When ordered Ge0.3Si0.7 [R3m, rhombohedral] ((0001) in-plane biaxial strain of +1%) is calculated with GGA-PBEsol, the strain along the (0001) plane normal is -0.415 %.
We ran PBE+D3(BJ) on NbScPS2 [R3m, rhombohedral] ((0001) in-plane biaxial strain of -1.5%) and found that its strain along the (0001) plane normal is 0.913 %.
We ran GGA-PBEsol on YAl3Ga2N6 [P3m1] (-2.4% biaxial strain in the (0001) plane) and found that its strain along the (0001) plane normal is 0.773 %.
When ordered In0.25Ga0.75Se0.75S0.25 [P3m1, trigonal] ((0001) in-plane biaxial strain of -1%) is calculated with PBE+D3(BJ), the strain along the (0001) plane normal is 0.644 %.
When alpha-quartz SiO2 ((0001) in-plane biaxial strain of +0.5%) is calculated with GGA-PBEsol, the strain along the (0001) plane normal is -0.072 %.
When SnHfS4 [P-3m1, trigonal] ((0001) in-plane biaxial strain of +2.4%) is calculated with PBE+D3(BJ), the strain along the (0001) plane normal is -1.405 %.
When V3Hf2N5 [R-3m, rhombohedral] ((0001) in-plane biaxial strain of -0.8%) is calculated with GGA-PBEsol, the strain along the (0001) plane normal is 0.712 %.
When Co3GeSnS2 [R-3m] (-0.5% biaxial strain in the (0001) plane) is calculated with GGA-PBEsol, the strain along the (0001) plane normal is 0.366 %.
We ran GGA-PBEsol on ScTaC2 [R-3m] (+1.6% biaxial strain in the (0001) plane) and found that its strain along the (0001) plane normal is -0.925 %.
When LiNa2F3 [P-3m1, trigonal] ((0001) in-plane biaxial strain of +2%) is calculated with GGA-PBE, the strain along the (0001) plane normal is -1.178 %.
We ran r²SCAN on Si3As3N [P63/m] (+3% biaxial strain in the (0001) plane) and found that its strain along the (0001) plane normal is -2.148 %.
When alpha-FeBiO3 ((0001) in-plane biaxial strain of -0.75%) is calculated with GGA-PBEsol, the strain along the (0001) plane normal is 0.689 %.
We ran GGA-PBEsol on Ti2CSn MAX phase [P63/mmc, hexagonal] ((0001) in-plane biaxial strain of -0.8%) and found that its strain along the (0001) plane normal is 0.464 %.
We ran GGA-PBEsol on 2H-InCuO2 ((0001) in-plane biaxial strain of -2%) and found that its strain along the (0001) plane normal is 1.290 %.
We ran GGA-PBE on wurtzite CdS ((0001) in-plane biaxial strain of -1.6%) and found that its strain along the (0001) plane normal is 1.401 %.
We ran GGA-PBE on ilmenite-type SnMnO3 ((0001) in-plane biaxial strain of -3%) and found that its strain along the (0001) plane normal is 3.104 %.
We ran r²SCAN on AlTi3C2 MAX phase ((0001) in-plane biaxial strain of -3%) and found that its strain along the (0001) plane normal is 1.356 %.
We ran GGA-PBEsol on InGaO3 [R32] (+2% biaxial strain in the (0001) plane) and found that its strain along the (0001) plane normal is -1.814 %.
We ran GGA-PBEsol on ordered CdSe0.5Te0.5 [R-3m, rhombohedral] ((0001) in-plane biaxial strain of +2.4%) and found that its strain along the (0001) plane normal is -2.639 %.
When ordered In0.5Ga0.5P0.5As0.5 [R3m, rhombohedral] ((0001) in-plane biaxial strain of +1.2%) is calculated with LDA, the strain along the (0001) plane normal is -0.635 %.
We ran PBE+D3(BJ) on VBiC2 [P63mc, hexagonal] ((0001) in-plane biaxial strain of -2.4%) and found that its strain along the (0001) plane normal is 1.522 %.
When Al2Ta3Ti3C4 [P-3m1, trigonal] ((0001) in-plane biaxial strain of -1.2%) is calculated with GGA-PBE, the strain along the (0001) plane normal is 0.710 %.
When L11 CuPt [R-3m, rhombohedral] ((0001) in-plane biaxial strain of +1%) is calculated with r²SCAN, the strain along the (0001) plane normal is -0.854 %.
We ran GGA-PBEsol on LiAu2 [P-3m1] (+2.4% biaxial strain in the (0001) plane) and found that its strain along the (0001) plane normal is -1.605 %.